We ran CHGNet 0.3.0+D3(BJ) (machine-learned potential) on MgBi2O6 (space group C2/m, monoclinic) (remark: without LO-TO splitting) and found that its highest phonon wavenumber at q = 0 (without LO–TO splitting) is 628 cm⁻¹.

When PbSnSTe (space group P21/m, monoclinic) is calculated with PET-OMAD-S (machine-learned potential) (remark: without LO-TO splitting), the highest phonon wavenumber at q = 0 (without LO–TO splitting) is 160 cm⁻¹.

When PdNiCuSn (space group Pmmm, orthorhombic) (applied [001]–[010] shear of +2.4%) is calculated with r²SCAN (remark: without LO-TO splitting), the highest phonon wavenumber at q = 0 (without LO–TO splitting) is 226 cm⁻¹.

We ran DFT-LDA on InGaNSb (space group P3m1) (remark: without LO-TO splitting) and found that its highest phonon wavenumber at q = 0 (without LO–TO splitting) is 548 cm⁻¹.

We ran PET-MAD-S 1.6+D3(BJ) (machine-learned potential) on In3AlP2Sb2 (space group Cm, monoclinic) (remark: without LO-TO splitting) and found that its highest phonon wavenumber at q = 0 (without LO–TO splitting) is 353 cm⁻¹.

We ran MACE-MPA-0 (machine-learned potential) on ScCrO4 (space group I41/amd, tetragonal) (initial symmetry I41/amd) (remark: without LO-TO splitting) and found that its highest phonon wavenumber at q = 0 (without LO–TO splitting) is 828 cm⁻¹.

We ran GGA-PBEsol on WIr2Co (space group Ama2) (remark: without LO-TO splitting) and found that its highest phonon wavenumber at q = 0 (without LO–TO splitting) is 234 cm⁻¹.

We ran HSE on LaPdAs (space group I41md, tetragonal) (remark: without LO-TO splitting) and found that its highest phonon wavenumber at q = 0 (without LO–TO splitting) is 232 cm⁻¹.

We ran MEAM (force field) on Mn2FeCo (space group Imm2) (remark: without LO-TO splitting) and found that its highest phonon wavenumber at q = 0 (without LO–TO splitting) is 269 cm⁻¹.

We ran PET-OMat-S (machine-learned potential) on YNiIn (space group Pnma, orthorhombic) (remark: without LO-TO splitting) and found that its highest phonon wavenumber at q = 0 (without LO–TO splitting) is 186 cm⁻¹.

When Ti6Ga2C (space group Fm-3m, cubic) is calculated with PET-OMat-S (machine-learned potential) (remark: without LO-TO splitting), the highest phonon wavenumber at q = 0 (without LO–TO splitting) is 610 cm⁻¹.

When GeClF3 (space group Cmc21) (at 4 GPa) is calculated with r2SCAN+D3(BJ) (remark: without LO-TO splitting), the highest phonon wavenumber at q = 0 (without LO–TO splitting) is 764 cm⁻¹.